Formula & Case & Method & Remark & Result \\
\hline
a-InGaZnO$_{4}$ (cooling rate 270 K/ps) & 10 O atoms (those within 4 Å of the defect) at interstitial H (charge -1; as H on metal; nearest metals Zn at 1.7 Å, Zn at 1.7 Å, Zn at 2.4 Å, Zn at 2.5 Å and Zn at 3.0 Å) & r²SCAN & not checked against measurements; a learned potential made the glass; usually not the lowest form at this charge; without the cell's charged background, about 0.2 eV higher per unit of positive charge & mean initial-state O 1s binding-energy shift (relative to the same atoms without the defect) -0.38 eV \\
a-SiO$_{2}$ (4.1 OH/nm²) & N atom (in C8H26N4Zr; bonded to H, 2 C and Zr; donating an H bond to O; one of 2 alike) of reacted Zr(NMe2)4 (turned into C8H26N4Zr (with H2 from the slab, on O)), coverage 0.69 × 10¹⁴ cm⁻² & r2SCAN+rVV10 & one small patch, and a learned potential made the glass; the surface is metastable, as it has a lower form; other products may be lower & bond length N-H 1.02 Å; shortest bond length N-C 1.47 Å; longest bond length N-C 1.48 Å; bond length N-Zr 2.41 Å; hydrogen-bond length from H to its acceptor (donated to O) 1.96 Å; height above the adsorbate-free surface's top heavy atom -0.2 Å \\